Simulation summary

compound; symmetry; case; theory; remark; electron band mass [m0]; lab value
AlGa2N3; P3m1, No. 156; (0001) plane strained biaxially by +2%; DFT (PBEsol); -; 0.19; -
zinc-blende InP; F-43m; at 4 GPa; rSCAN; -; 0.09; InP (F-43m) at ambient pressure: electron mass 0.077 m_e (at Γ)
spinel magnesium orthosilicate; -; under 5 GPa; BLYP; -; 0.41; -
cubic aluminum arsenide; -; -3.6% uniaxial deformation along [110], cell otherwise fixed; AM05; doubtful; 0.31; unstrained AlAs (zincblende, F-43m): electron mass 0.35 m_e (X minimum)